Simulation summary

Formula & Symmetry & System & Method & Remark & Result \\
\hline
gallium(III) arsenide & - & osmium substituting for gallium, most stable geometry for each charge state & DD-r2SCAN & - & (0/+1) level relative to the valence band maximum 0.83 eV; dε(+1/0)/dP, referenced to the VBM -6 meV/GPa; pressure dependence of the (+1/0) level depth below E$_{C}$, d(E$_{C}$ − E$_{T}$)/dP 119 meV/GPa \\
Al2SbAs & P-4m2 & interstitial Na, an ordered alloy & DD-RSH-CAM + a hydrogenic model with r2SCAN's band mass & a lower state may be missing; spin-orbit coupling matters here, and is left out; this method missed its lab check & (0/+1) level relative to the valence band maximum 1.40 eV; donor ionization energy (0/+1) 0.02 eV \\
Aurivillius-phase SrBi2Ta2O9 & Cmc21 & Cr on Ta's site & r2SCAN with HSE06 band edges & less sure for a partly filled d or f shell; the host's gap is unsure; this method missed its lab check & (0/+1) level relative to the valence band maximum 1.21 eV; donor ionization energy (0/+1) 2.55 eV \\
zinc(II) oxide & - & antimony substituting for zinc, μ$_{tot}$(q = +3) = 0 μB, μ$_{tot}$(q = +2) = 1 μB, q = +2 in a metastable atomic configuration & HSE06 & one charge is never the lowest (negative U) & (+2/+3) level relative to the valence band maximum 1.81 eV; (+2/+3) level's depth below the conduction band minimum 0.74 eV \\